Simulation summary

Task: estimate the GAM result for the (0001) surface of Al₂OTi₆ (No. 164) (d_slab = 4.6 Å).
Answer: electron work function 4.42 eV

Q: What does LDA give for the (101̄0) surface of rhenium(VI) oxide (ReO₃) (No. 191) (d_slab = 9.3 Å)?
A: The electron work function is 6.87 eV.
Experiment gives ReO3 (Pm-3m) a work function of 6.75 eV (polycrystalline thin film).

Q: What does PBEsol give for the (110) surface of B2 AlGd (d_slab = 5.1 Å)?
A: The electron work function is 3.05 eV.

Task: estimate the HSE06 result for the (101) surface of InSe₄Y₈ (No. 87) (d_slab = 11.3 Å).
Answer: electron work function 3.00 eV

Task: estimate the r²SCAN result for a (101̄0)-cut slab of dihafnium silicide (Hf₂Si) (thickness ≈ 12 Å).
Answer: electron work function 3.92 eV

Q: What does WC give for the (100) surface of V2AuS4 (Imm2) (4.7 Å film)?
A: The electron work function is 4.91 eV.

Task: estimate the LDA result for the (110) surface of GaGe₂Sb (No. 122) (d_slab = 10.4 Å).
Answer: electron work function 4.49 eV

Task: estimate the r²SCAN+SOC result for a 2D slab of As₃Se₄.
Answer: electron work function 4.53 eV

Q: What does rev-vdW-DF2 give for the (101̄0) surface of PoTi (No. 194) (d_slab = 12.9 Å)?
A: The electron work function is 4.11 eV.

Q: What does r²SCAN give for the (100) surface of CrIr (No. 65) (d_slab = 11.4 Å) (remark: doubtful)?
A: The electron work function is 4.29 eV.

Q: What does vdW-DF-C09 give for a 2D slab of S₆TaZr₂ (No. 12) (thickness of 2 layers)?
A: The electron work function is 5.43 eV.

Task: estimate the N12 result for the (110) surface of Al₃Ir₂La (No. 63) (d_slab = 18.5 Å).
Answer: electron work function 2.98 eV